DFT results

Task: estimate the DFT (r2SCAN) result for Co at the symmetric Σ9 (114)[1-10] tilt GB in Ir (fcc) (substitutional solute on the Ir site, 0.8 atoms nm⁻²) (remark: a lower structure may exist).
Answer: minimum Co-Ir distance 2.54 Å, net atomic charge of the Co solute from Bader analysis 0.56 e and extra boundary-normal displacement of the grains compared with the clean boundary (positive = expansion) -0.02 Å

Task: estimate the RPBE result for Mg at the Ir/α-Al2O3 coincidence phase boundary, (111) plane of Ir against the Al-terminated (0001) plane of α-Al2O3 (Γ = 1/0.77 atoms/nm², 3:1 interface supercell, twisted by 30°, Al2O3 lattice strained -1.1% and -1.1%) (remark: not checked against measurements; an idealized interface, with no sites tried inside the Al2O3; the cell's two interfaces act on each other across the thin layer).
Answer: solute segregation energy to the lowest-energy site from a substitutional site in bulk Ir (negative if bound) -0.47 eV

Task: estimate the PBEsol on HSE06 geometries result for a tantalum-for-zirconium substitution complexed with a magnesium-for-zirconium substitution in monoclinic ZrO2 (charge -2, spin 1/2, about C1 symmetry, nucleus: O with 1 Zr at 1.98 Å, 1 Ta at 2.00 Å and 1 Mg at 2.16 Å, 2.0 Å from the atom with the most spin).
Answer: ¹⁷O A_iso 4.73 MHz, axial component of the ¹⁷O hyperfine tensor, (A∥ − A_iso)/2 -1.72 MHz, ¹⁷O nuclear quadrupole coupling e²Qq/h -1.38 MHz and Voronoi spin population of the atom 0.030 electrons

Q: What does LAK give for Ti on Hf's site in a stack of monoclinic HfO2(001) between Ti3AlC(001) electrodes (8.4 Å from the electrode's outer plane at interface 2, in the monoclinic HfO2, at a site bonded to 7 O, 7.5×10¹³ per cm²) (remark: one site in one model)?
A: The charge state of the defect when the electrode sets the Fermi level is -1 e, the electron transfer to the electrode from the defect (QTAIM/Bader), number of electrons is -0.17 and the QTAIM atomic charge of Ti is 2.08 e.